compound; symmetry; theory; result
Al2CuZr4; I4mm; DFT (r2SCAN); "interband ε2 (3 eV) 14; interband ε2 (5 eV) 8.8"
PdPtAg14; Amm2; DFT (r2SCAN); "states at the Fermi level per eV per atom of its element (Pd 4d) 0.32; states at the Fermi level per eV per atom of its element (Pt 5d) 0.40; states at the Fermi level per eV per atom of its element (Ag 4d) 0.046"
GaLa2Ge2; C2/m; DFT (r2SCAN); "unscreened plasma energy of free electrons 1.92 eV; least unscreened plasma energy over polarisations 1.73 eV; lowest plasmon 13.31 eV; sunlight absorbed by an opaque piece 50 %; daylight through a 10 nm film 23 %; width of hyperbolic range 0.00 eV"
Ac3CeCs4Se8; R-3m; r2SCAN+rVV10; "nearest neighbours (Ce–Se) 3.03 Å; nearest neighbours (Ac–Se) 3.11 Å; nearest neighbours (Cs–Se) 3.63 Å"